Simulation summary

An O atom (bonded to 3 Zr at 2.09 to 2.11 Å; 2.8 Å from the defect's centre; 4.7 Å into the monoclinic ZrO2(010) from the electrode's outer plane) at interstitial O (4.3 Å into the monoclinic ZrO2(010) from the electrode's outer plane) in a stack of TiN(001)/m-ZrO₂(010)/TiN(001) (+5.5 O/nm²) was studied in r2SCAN ΔSCF (remark: atoms' shifts narrowly missed their lab check; one small model of the interface; includes a wider rearrangement of the stack; the shift's zero is unsure by a few tenths of an eV), where its O 1s core-level shift relative to the mean binding energy 3 to 5.5 Å from the metal in defect-free monoclinic ZrO₂(010) equals -0.27 eV.
Atomic phosphorus adsorbed on the (111) surface of Cu (space group Fm3̄m) (unreconstructed, with the B step (close-packed, with a triangular microfacet), on the vicinal (332) surface with terraces 11.7 Å wide, one P per 7.6 Å of step) was studied in RPBE on rescaled PBEsol geometries (remark: the same calculation in r2SCAN+rVV10 missed its lab check), where its step-edge binding energy Eb (most favourable terrace site to most favourable step site, positive for attraction to the step) equals 0.61 eV, its change in step formation energy per unit length when P moves from a terrace site to a step site equals -78 meV/Å, its base-10 logarithm of the occupation of the most favourable step site relative to the most favourable terrace site (dilute Boltzmann approximation, 25 °C) equals 10.2, its base-10 logarithm of the occupation of the most favourable step site relative to the most favourable terrace site (dilute Boltzmann approximation, 200 °C) equals 6.5 and its base-10 logarithm of the occupation of the most favourable step site relative to the most favourable terrace site (dilute Boltzmann approximation, 400 °C) equals 4.5.
Within PW6B95-D3(BJ)//ωB97X-D3(BJ), the gas-phase abstraction Al(CH3)2Cl + GeH3 → Al(CH3)2 + GeH3Cl is found to have a heat of reaction ΔH at 298 K of 101.2 kJ mol⁻¹.
Within r²SCAN, Re diffusion along the Σ5 (210)[001] symmetric tilt grain boundary in fcc Rh (remark: this method missed its lab check) is found to have an energy of substitutional Re relative to the lowest-energy Re configuration there of 0.00 eV, an energy of the Re–vacancy complex on Rh sites above the most stable Re configuration there of 1.11 eV and a relative energy of the Re interstitial or interstitialcy, referenced to the most stable Re state there of 1.22 eV.
cleavage of chlorine from surface-bound AlClF₂, with AlF₂ and Cl both staying adsorbed, on Ni₂Al₃(101̄1) terminated by aluminum was studied in RPBE//rev-vdW-DF2 (remark: this method puts whole depositions too far uphill), where its reaction energy at infinite separation of the adsorbed species equals 0.14 eV.
Hf(NMe2)4 adsorbed on graphite(0001) (coverage 0.77 per nm², intact) was studied in RPBE-D3//r2SCAN+rVV10 (remark: not checked against measurements), where its adsorption energy, negative when adsorption is favourable equals -0.75 eV.
the formation of Al(CH₃)₂* and Cl* from Al(CH₃)₂Cl* on the Al/Sc-terminated Al₃Sc(111) slab with I preadsorbed at an areal density of 5.2 nm⁻² (1.16 nm² cell) was studied in RPBE//rev-vdW-DF2 (remark: the layer rearranges into a higher form than its reference, and a lower one may exist; the saddle has no imaginary mode on a rigid slab; the reactant is unbound in this method, so this means little), where its intrinsic activation energy of the surface step, from the adsorbed reactant equals 0.42 eV.
the gas-phase dissociative electron attachment e⁻ + CoCp(CO)(thf) → Co(CO)(thf)⁻ (as loosely held pieces) + Cp (thf: tetrahydrofuran) was studied in r2SCAN-D4//ωB97X-D3(BJ) (remark: not checked against measurements; a ground state's spin is unsure), where its Eth (thermochemical, 0 K) equals 3.05 eV.
Within transition-state theory on r2SCAN+rVV10, the reaction Si-O + HF → Si-F + H-O of one molecule with one Si-O bond in Y₂Si₂O₇ with an amorphous structure (at one 1.57 Å bond picked for a low transition state, with the attacked Si bonded to 4 O, and the leaving O to 1 Si and 2 Y at angles of 125° and 140° to the bond) (remark: not checked against measurements; a learned potential made the glass; other bonds change too; the search is unsure in glasses with a metal; the highest of 2 saddles; includes the molecule's move from another atom, where it may react more easily; the attacked bond doesn't fully break; no tunnelling or back reaction) is found to have a log10 of the reaction rate constant k in s⁻¹ at 400 °C, starting from the molecular precursor state beside the bond of 11.3 and a log10 of the reaction rate constant k in s⁻¹ at 900 °C, starting from the molecular precursor state beside the bond of 12.1.
Within r²SCAN, an O atom (bonded to 1 In and 2 Ga; 3.69 Å from the defect) at interstitial H (charge -1; as a hydroxyl; nearest metals Ga at 2.2 Å, Ga at 2.3 Å, In at 2.7 Å, Ga at 3.3 Å and Ga at 3.6 Å) in amorphous In-Ga oxide (In:Ga = 1:5) (remark: such values missed their lab check; a learned potential made the glass; the structure isn't a minimum in HSE06; it may ionize in a larger cell; metals trap two of the electrons, and in HSE06 such forms are almost never as stable as charge +1) is found to have a ¹⁷O NMR quadrupolar coupling parameter C_Q of 4.10 MHz and an EFG asymmetry parameter η of 0.74.
Within PBEsol on HSE06 geometries, Cd incorporated on the Si sublattice in β-Si₃N₄ (space group P6₃/m) (charge -1, spin 1/2, about Cs symmetry, nucleus: N with 2 Si at 1.73 Å and 1 Cd at 2.14 Å, with the most spin) is found to have an isotropic ¹⁴N hfcc of 15.5 MHz, a ¹⁴N anisotropic hyperfine constant b (A∥ = a + 2b) of 27.1 MHz, a ¹⁴N nuclear quadrupole coupling constant of 3.19 MHz and a spin-up minus spin-down electron count in the atom's Voronoi cell of 0.561 electrons.
The etch step (*O)3Si(OH) + H2O(g) + H2O(g) → (*O)2Si(OH)2 + *OH + H2O(g) (H2O breaking the Si-O back bond, with a second H2O as the proton's relay) on low-cristobalite SiO₂(101) with 4.9 NH₂ per square nanometre (1.63 nm² cell) was studied in HSE06-D3(BJ)//r2SCAN+rVV10 (remark: r2SCAN+rVV10 missed its lab check on barriers; a better way to the gas may need less; a lower path may exist; the surface is metastable, as it has a lower form), where its overall activation energy (maximum energy rise from any state to any later state, desorption included) equals 1.81 eV.
Hg incorporated on the Ge sublattice in rutile GeO₂ (space group P4₂/mnm) (net spin 1 μB at charge +1 and 2 μB at charge 0) was studied in r²SCAN (remark: one charge would lose its carrier to a band; the carrier changes its orbital on the way; from an extrapolated curve; such barriers missed their lab check, and real ones can be far lower), where its Eb (Marcus), electron capture, q = +1 equals 1.20 eV and its Marcus barrier height for hole trapping at the defect with charge 0 equals 0.21 eV.
A Hf atom (bonded to 4 Cl, and to 3 O of the surface) of intact adsorbed HfCl4 on hydroxylated monoclinic HfO2(001), with 7.6 bridging OH per nm² (coverage 0.95 per nm²) was studied in HSE06 ΔSCF on r2SCAN+rVV10 geometries (remark: its lab check passed, but had no case like this; partly dissociated, with a bond stretched by over 18%; less sure for a transition metal in a compound), where its Hf 4f7/2 chemical shift referenced to the substrate's own Hf 4f7/2 line equals 0.61 eV.
Within r²SCAN, the 108 O atoms in amorphous In-Ga oxide (In:Ga = 2:1) (defect-free, quenched sample 3) (remark: such values missed their lab check; a learned potential made the glass) is found to have a mean absolute ¹⁷O quadrupolar coupling constant C_Q over all sites of 3.56 MHz, a mean absolute ¹⁷O quadrupolar coupling constant C_Q over the 52 sites coordinated by 3 metal atoms of 4.76 MHz and a mean absolute ¹⁷O quadrupolar coupling constant C_Q over the 54 sites coordinated by 4 metal atoms of 2.46 MHz.
Within HSE, an Al vacancy near the interface of Al2O3 on Al0.25Ga0.75N(0001) (3.4 Å into the Al0.25Ga0.75N from interface 1, the Ga face, (0001), of Al0.25Ga0.75N against Al2O3, at a site bonded to 4 N) (remark: one site in one model; a metastable level; the defect moves or rebonds away from this site; a broken-symmetry spin state; this method missed its lab check) is found to have a (+2/+1) charge transition level above the VBM of Al₀.₂₅Ga₀.₇₅N of 0.74 eV, an Ec − E(+2/+1), Al₀.₂₅Ga₀.₇₅N of 2.98 eV, a trap energy ET − EV for the +2/+1 transition, with respect to the a-Al₂O₃ valence band of 0.95 eV and a depth of the (+2/+1) defect level below the conduction band edge of amorphous Al₂O₃ of 4.49 eV.
A complex of a N-site vacancy and Zn incorporated on the Al sublattice in wurtzite AlN (charge -1, spin 1/2, about Cs symmetry, nucleus: Zn with 3 N at 2.03 to 2.09 Å, part of the defect, 2.86 Å from the atom with the most spin) was studied in HSE (remark: the isotropic part lacks core polarization), where its isotropic part of the zinc-67 hyperfine coupling equals 62.6 MHz and its ⁶⁷Zn anisotropic hyperfine constant b (A∥ = a + 2b) equals 4.58 MHz.
an extra La atom in amorphous GeO2 (Fermi level at mid-gap) was studied in r2SCAN+rVV10 on r2SCAN geometries (remark: not checked against measurements; a learned potential made the glass), where its lowest-energy charge state equals 1 e.
Pb incorporated on the Ga sublattice in beta-Ga₂O₃ (space group C2/m) (octahedral Ga site, charge +1, no free-carrier scattering, 1e20 defects/cm³) was studied in r2SCAN + T-matrix and Boltzmann transport (remark: this method missed its lab check on dopants that give free carriers; the defect's scattering is probably a little low; the longest shear waves are probably too slow), where its average phonon-defect scattering rate at 1 THz due to force-constant changes only equals 0.12 ns⁻¹.
Te incorporated on the O sublattice in alpha-Al₂O₃ (net spin 0 μB at charge +2 and 1 μB at charge +1) was studied in HISS (remark: such barriers missed their lab check, and real ones can be far lower), where its classical electron capture barrier at charge +2 from the configuration coordinate diagram equals 1.89 eV, its Eb (Marcus), electron capture, q = +2 equals 1.44 eV, its classical hole capture barrier at charge +1 from the configuration coordinate diagram equals 1.08 eV and its Marcus barrier height for hole trapping at the defect with charge +1 equals 0.66 eV.
Within r²SCAN, an O atom (bonded to 1 In and 2 Ga; 3.56 Å from the defect) at interstitial H (charge -1; as a hydroxyl; nearest metals Ga at 2.5 Å, Ga at 2.7 Å, In at 2.7 Å, In at 2.7 Å and Zn at 2.8 Å) in a-InGaZnO (In:Ga:Zn = 1:4:1) (remark: such values missed their lab check; a learned potential made the glass; metals trap two of the electrons, and in HSE06 such forms are almost never as stable as charge +1; includes a lasting rearrangement of the glass) is found to have a ¹⁷O NMR quadrupolar coupling parameter C_Q of 4.37 MHz and an EFG asymmetry parameter η of 0.49.
Within GGA-PBEsol, antipolar orthorhombic (Pbca) ZrO2 with Er on 6.25% of the cation sites and compensating vacancies on 1.56% of the O sites (clamped to the polar phase's (001) plane at -2% biaxial strain, in its own lowest orientation, one quasi-random Zr30Er2O63 cell) (remark: not checked against measurements) is found to have an energy relative to the polar orthorhombic Pca2_1 film of -36.3 meV per formula unit.
the product complex of the gas-phase ligand exchange ZrCl4 + Ga(CH3)3 → Zr(CH3)Cl3 + Ga(CH3)2Cl (singlet) was studied in r2SCAN-D4//ωB97X-D3(BJ) (remark: not checked against measurements), where its enthalpy change from the free reactants at 298 K equals -46.6 kJ mol⁻¹.
Within GGA-PBEsol, the band of the symmetric Co-C stretch of CH bonded to two C and Co (one mode per cell) at the reacting site after the step CoCp(CO)2 → Co(C5H5)(CO)* + CO* on clean (0001) surface of ruthenium (1.0 nm² cell) (remark: such values missed their lab check in r2SCAN+rVV10; the product may have lower forms) is found to have a harmonic normal-mode frequency of 403 cm⁻¹.
the In_As point defect near the HfO₂/In-terminated InAs(001) heterointerface (5.0 Å into the InAs from interface 2, the lower cation-terminated (001) face of InAs against HfO2, at a site bonded to 4 In) was studied in HSE (remark: one site in one model; this method missed its lab check), where its A_iso(115In) of the atom with the highest spin population, q = -1 equals -114.5 MHz.
Within RPBE//rev-vdW-DF2, the elementary step AlI₃* → AlI₂* + I* on Al₃Ti(110) (Al termination) with CH₃ pre-adsorbed at 8.6 per nm² (1.4 nm² cell) (remark: the layer has a lower arrangement that the search missed; the layer is metastable; only an estimate, as no saddle converged; it binds differently on the clean surface) is found to have a ΔETS relative to the clean surface (gas-phase reference for both) of 5.68 eV.
Ag diffusing by the vacancy mechanism in vanadium nitride V₂N (space group P3̄1m) (on V's site, paired with a vacancy of V) was studied in PBEsol on r2SCAN geometries (remark: not checked against measurements; activation energies built on it missed their lab check), where its activation energy for migration in three dimensions equals 2.83 eV and its E_saddle,max (solute hops) − E_min (solute–vacancy pair) equals 1.45 eV.
A Ga atom (neighbours O at 1.80, 1.86, 1.86 and 1.98 Å; nearest metal Ga at 2.99 Å; 2.76 Å from the defect) at an O vacancy (charge +2; the missing O was bonded to 2 Ga and 1 Zn; nearest metals Zn at 1.9 Å, Ga at 2.5 Å, Ga at 2.8 Å, Ga at 2.8 Å and Ga at 3.2 Å) in amorphous Ga-Zn-O with Ga:Zn = 2:1 was studied in HSE06 ΔSCF on r2SCAN geometries (remark: not checked against measurements; a learned potential made the glass; without the cell's charged background, about 0.2 eV higher per unit of positive charge), where its Ga 2p chemical shift in binding energy, referenced to the average of all Ga sites in the defect-free film equals 0.39 eV.
Mo incorporated on the Al sublattice in gallium aluminum arsenide Ga₇AlAs₈ (space group F4̄3m) (an ordered alloy) was studied in DD-RSH-CAM, where its emission linewidth at 300 K for hole capture by the 0 charge state equals 0.24 eV.
the reaction MoO2(acac)2* + O* → MoO2(acac)* + CH3C(O)2CHC(CH3)O* on Mo(321) (acac: acetylacetonate) was studied in harmonic transition-state theory on rev-vdW-DF2 (remark: this method missed its lab check on barriers; a lower path, on which other bonds change too, may exist; the barrier may be far too high, as the path may not begin at the reactant's lowest pose; only an estimate, as no saddle converged), where its log10 k_fwd (s⁻¹ per site, unit coverages) at 200 °C equals -12.2, its log10 k_fwd (s⁻¹ per site, unit coverages) at 300 °C equals -7.9, its log10 k_fwd (s⁻¹ per site, unit coverages) at 400 °C equals -4.8 and its log₁₀(k_−1/s⁻¹), reverse step, per site with θ = 1 for each reacting adsorbate, T = 300 °C equals -11.3.
Within ωB97M-V/SMD//B3LYP-D4, the aqueous cleavage of the Ge-Ge bond of Ge(OH)3-GeH3 (a cluster model of germanium) by water (helped by H3PO4) (3 further explicit waters, etchant at 1 mol/L, associative path) (remark: this method missed its lab check) is found to have a Gibbs free energy of association of the separated reactants into the reactant complex at 25 °C of 22.4 kJ mol⁻¹, a Gibbs free energy at 25 °C of adduct intermediate Int1 referenced to the infinitely separated reactants of 47.2 kJ mol⁻¹, a free energy of the second transition state (Ge–O bond formation and hydrogen transfer) with respect to the isolated reactants at 25 °C of 100.0 kJ mol⁻¹, a ΔG of the second intermediate vs. separated reactants (adduct, 25 °C) of 95.8 kJ mol⁻¹, a free energy at 25 °C of the third activated complex (cleavage of the Ge-O bond) with the separated reactants taken as zero of 117.7 kJ mol⁻¹ and a Gibbs free energy of the third intermediate (adduct) relative to the separated reactants at 25 °C of 53.8 kJ mol⁻¹.
(Sr, Ta) co-doped monoclinic Hf₀.₅Zr₀.₅O₂ (P21/c) with 3.12% Sr and 6.25% Ta on the cation sites (stress-free, one quasi-random Zr15Hf14Ta2SrO64 cell) was studied in DFT-LDA (remark: not checked against measurements), where its mean high-frequency relative permittivity equals 5.19.